Crystal & Symmetry & Theory & Remark & Energy of mixing from PbCd2S3 and PbCd2Se3 in the Imm2 structure [meV/atom] \\
\hline
PbCd2Se2S & Cm & MS1 & doubtful: the cell and its end members may not have kept one structure & 0.547 \\